Simulation summary

Crystal & System & Theory & Remark & Common logarithm of the net per-site reaction rate in s⁻¹ at 150 °C, competition from other reactions ignored & Common logarithm of the net per-site reaction rate in s⁻¹ at 250 °C, competition from other reactions ignored & Common logarithm of the net per-site reaction rate in s⁻¹ at 350 °C, competition from other reactions ignored & Common logarithm of the net per-site reaction rate in s⁻¹ at 450 °C, competition from other reactions ignored \\
\hline
amorphous SiO$_2$ surface with an OH density of 4.1 nm⁻² & reaction O-H* + GeCl4 → O-GeCl3* + HCl, at a gas pressure of 10 Pa, in a 1.45 nm² simulation cell & transition-state theory on HSE06-D3(BJ)//r²SCAN+rVV10 & r2SCAN+rVV10 missed its lab check on sticking probabilities; a higher saddle may lie on the way; one patch of a glass that a learned potential made; the adsorbed and transition states count from slightly different forms of the surface; the slab has a lower form & -5.1 & -4.2 & -3.6 & -3.1 \\